Computed values

Crystal	Space group	Case	experiment	Functional	Remark	Result
Sr₂ZrRuO₆	I4/m	-	-	PW91	-	density of states at the Fermi energy 0.289 states/eV per atom; degree of spin polarisation around EF -99.99 %; largest single-site spin moment (m_max) 1.399 μB
indium monosulfide	-	nanosheet	-	DFT (PBEsol)	-	IP 6.42 eV
HfSnO4	Cmmm	+2.4% uniaxial strain along [100]	-	PET-OMAD-S (machine-learned potential)	-	volume per atom 12.5 Å3/atom
Sc₂SeTe₂	-	nanosheet, uniaxial strain εyy = -2.4%, y in-plane and ⊥ shortest lattice vector	-	hybrid DFT (HSE06)	doubtful	IP 5.53 eV
Ge₃Sn	P3m1	-	-	DFT (PBE)	-	ΔHf 0.06 eV atom⁻¹
wolframite nickel(II) tungstate	-	-3.6% uniaxial deformation along [001], cell otherwise fixed	-	DFT (PBEsol)	doubtful: the gap is so narrow that the bands may be inverted	average electron effective mass 0.92 m₀
MnGeN2	P3m1	+2% biaxial strain in the (0001) plane	unstrained MnGeN2 (phase not stated): ordered moment 4.8 μB (for Mn, 4.2 K)	LAK	not the ground state	density of states N(E) averaged over approximately EF ± 0.2 eV 0.247 states/eV per atom; average band velocity magnitude at EF 2.801 10⁵ m/s; degree of spin polarisation around EF -17.59 %; largest single-site spin moment (m_max) 4.160 μB
Pd5Pb3	Pbam	-	-	PET-OMat-S (machine-learned potential)	without LO-TO splitting	maximum zone-center phonon frequency (no LO-TO splitting) 167 1/cm
Bi₄O₃Te₃	-	nanosheet	-	DFT (PBE)	-	IP 5.15 eV
Sr₂Hg₄CdIn	R3̄m	ε_[11̄00] = +0.8%, uniaxial	-	vdW-DF-cx	-	density of states N(E) averaged over approximately EF ± 0.2 eV 0.396 states/eV per atom; E(ε) − E(0) 0.263 meV/atom; uniaxial tensile stress (negative in compression) 0.325 GPa
PtPdSi₂	Pmn2₁	under biaxial strain of -3% in the (001) plane	-	SevenNet-0 (machine-learned potential)	-	volume per atom 14.9 Å3/atom
SnZn₂Se₂Te	P3̄m1	-	-	RPBE	doubtful: it includes the strain energy of another functional's geometry	ΔHf -0.26 eV atom⁻¹
LaNiZn₂	Cmmm	-	-	DFT (PBE)	-	density of states N(E) averaged over approximately EF ± 0.2 eV 0.656 states/eV per atom
CdZnS₂	P4̄m2	at 4.5 GPa	-	HSEsol	-	calculated Eg 2.64 eV
NbWSe₂Te₂	P3m1	under biaxial strain of -1.5% in the (0001) plane	-	rev-vdW-DF2	-	unit-cell parameter a 3.431 Å; lattice parameter c 13.61 Å; density ρ 8.254 g/cc; average nearest-neighbor distance ⟨dNN⟩ 2.634 Å; shortest W–neighbor distance in the first coordination shell 2.560 Å; distance from W to its farthest first-shell neighbor 2.732 Å
MoSSe	-	sheet, +2% biaxial strain in its plane	-	HSE06@PBE	doubtful	IP 6.08 eV